Calculations on ordered ZnS₀.₃₇₅Se₀.₆₂₅ (R3m) with r2SCAN yield a calculated smallest direct gap of 1.938 eV.